compound & system & theory & remark & relative energy of substitutional H, referenced to the most stable H state there [eV] & relative energy of interstitial H, referenced to the most stable H state there [eV] \\
\hline
H diffusion along the coincidence interface of Mo(110) with Si-terminated 3C-SiC(111) & matched at 6:5 surface cells, rotated by 19.5°, SiC strained by 2.3% and 0.2% & RPBE & the same calculation in r2SCAN missed its lab check; an idealized interface & 0.85 & 0.00 \\
hydrogen diffusion along the Σ11 (113)[1$\bar{1}$0] symmetric tilt grain boundary in face-centered cubic silver & - & r²SCAN & this method missed its lab check & 0.62 & 0.00 \\
H diffusion along the Σ7 (21-30)[0001] symmetric tilt grain boundary in hcp Ru & - & RPBE & the same calculation in r2SCAN missed its lab check & 0.96 & 0.00 \\